First-principles data

According to DFT (PBEsol), a MgPt2Ni(100) slab (No. 139) (3.9 Å film) (remark: doubtful) has an electronic density of states near the Fermi level (within about 0.2 eV) of 0.876 states/eV per atom.

According to DFT (r2SCAN), a Ti2Ru3Ga(10-10) slab (No. 164) (7.4 Å film) has an electronic density of states near the Fermi level (within about 0.2 eV) of 0.530 states/eV per atom.

According to rVV10, a sheet of Ta2W2S7Se (Cm) (2 layers) has an electronic density of states near the Fermi level (within about 0.2 eV) of 0.338 states/eV per atom.

At the hybrid DFT (HSE06) level, a LaCuZnGa2(100) slab (No. 119) (6.4 Å film) (remark: doubtful) shows an electronic density of states near the Fermi level (within about 0.2 eV) of 0.500 states/eV per atom.

According to TM, a RuCuGa2(110) slab (No. 123) (6.6 Å film) has an electronic density of states near the Fermi level (within about 0.2 eV) of 0.425 states/eV per atom.

According to r2SCAN+SOC, a TiPt2Zn2(100) slab (No. 12) (9.2 Å film) has an electronic density of states near the Fermi level (within about 0.2 eV) of 0.639 states/eV per atom.

At the hybrid DFT (HSE06) level, an YNi4As2(001) slab (No. 136) (7.5 Å film) shows an electronic density of states near the Fermi level (within about 0.2 eV) of 0.592 states/eV per atom.

According to DFT (r2SCAN), CoPt2Al4 (No. 166) has an electronic density of states near the Fermi level (within about 0.2 eV) of 0.150 states/eV per atom.